## orthorhombic TiNb2B4 (space group #71)
PBE results
net magnetization: 0.00 μB/atom

## monoclinic Li2CdAl2Te5 (space group #8)
HSEsol results
formation enthalpy: -0.76 eV atom⁻¹

## tetragonal ordered Na0.5Li0.5ZnN (space group #115)
r2SCAN results
net magnetization: 0.00 μB/atom

## orthorhombic Na2CaCdSb2 (space group #26)
HSE06 results
calculated band-gap energy: 0.94 eV

## PbMgTi2O6 (space group R-3)
r2SCAN results
calculated minimum direct energy gap: 3.75 eV

## orthorhombic Cs2CoO3 (space group #63)
r2SCAN results
net magnetization: 0.00 μB/atom

## tetragonal RbTaN2 (space group #122)
PBE results
net magnetization: 0.00 μB/atom

## monoclinic ScHfTaO6 (space group #9)
PBE results
formation enthalpy: -3.27 eV atom⁻¹

## orthorhombic Te2Cl (space group #62)
r2SCAN results
mass per unit volume: 4.87 g cm⁻³
signed distance to the hull of all other phases (positive above): 16 meV atom⁻¹
cohesive energy per atom: 2.25 eV atom⁻¹
lab value: density = 5.08 g/cm³ (single crystal, X-ray density, X-ray diffraction)

## orthorhombic PaNF2 (space group #63)
HSE06 results
calculated band-gap energy: 3.75 eV

## orthorhombic La5Ni2Sn (space group #69)
r2SCAN results
average volume per atom: 28.1 A^3/atom

## cubic YCu6O8 (space group #225)
r2SCAN results
net magnetization: 0.06 μB/atom